Computed values

| Compound | Symmetry | Functional | Remark | Debye temperature (elastic) [K] |
|---|---|---|---|---|
| Ba6N2AsP | Fm-3m | DFT-PBEsol | - | 242.6 |
| BiPb2Sb3O6S6 | P1 | MACE-MPA-0 (machine-learned potential) | doubtful: it relaxed to a cell whose proportions differ from the given one's by over 8% | 203.1 |
| GaIn3Sb3P | R3m | DFT-PBEsol | doubtful | 221.8 |
| WHfN2 | P-6m2 | DFT (LDA) | - | 566.3 |